DFT results

We ran DFT-r2SCAN on cleavage along a (10-10) plane doped with B at Al sites in AlN (P6_3mc) (hexagonal wurtzite, boron sheet concentration 1.62 atoms per nm² or 1 for every 4 primitive 2D cells, uncharged cell, split between atomic planes spaced 1.79 Å, each surface exposing both Al and N) (remark: on a k-mesh that may miss the band edges) and found that its theoretical band-gap energy at an unrelaxed cleavage opening of 0.25 Å is 4.62 eV, its theoretical band-gap energy at an unrelaxed cleavage opening of 0.45 Å is 4.34 eV, its theoretical band-gap energy at an unrelaxed cleavage opening of 0.65 Å is 3.99 eV, its theoretical band-gap energy at an unrelaxed cleavage opening of 0.9 Å is 3.42 eV, its theoretical band-gap energy at an unrelaxed cleavage opening of 1.4 Å is 2.49 eV and its theoretical band-gap energy at an unrelaxed cleavage opening of 2.2 Å is 1.80 eV.
When an adatom of Fe on free-standing monolayer 2H-WS2 is calculated with DFT-HSE06 (remark: such values missed their lab check), the (+1/0) donor level above the valence band is 1.58 eV, the (+1/0) donor level below the conduction band is 0.78 eV and the CTL (+1/0) w.r.t. vacuum is -4.53 eV.
When N-doped amorphous Ga-Zn-O (one N_O, Ga:Zn = 2:1) (O site, d(Ga–O) = 1.87, 1.90, 1.94 Å in the defect-free cell) is calculated with DFT-HSE06 (remark: a learned potential made the glass; not checked against measurements, and a related check on crystals missed; the RPA puts such levels lower in energy; one site in one model), the (+1/−1) transition level below the conduction band is 1.79 eV.
When the dissociation of adsorbed SiH2 into adsorbed SiH and H on Rh(111) is calculated with optB88-vdW//rev-vdW-DF2 (remark: the same calculation in rev-vdW-DF2 missed its lab check; a bond is so stretched that an adsorbate may be little more than its pieces; further bonds break past the saddle), the activation energy from the adsorbed reactant is 0.00 eV.